{"compound": "borosilicate glass with an atomic ratio B:Si = 4:15 (modeled as Si₃₀B₈O₇₂)", "system": "reaction B-O + HCl → B-Cl + H-O of one molecule with one B-O bond, one typical scissile bond of 1.37 Å, first coordination shell of the attacked B: 3 O, of the leaving O: 1 B and 1 Si subtending 131°", "method": "transition-state theory on r2SCAN+rVV10", "remark": "not checked against measurements; the glass is a bond-switching model; may be several orders of magnitude too high; the highest of 2 saddles; no tunnelling or back reaction", "log10 of the rate constant in s⁻¹ (once the molecule is beside the bond, 25 °C)": -4.9, "log10 of the rate per bond in s⁻¹ (in equilibrium with the gas at 1 bar, 25 °C)": -9.3}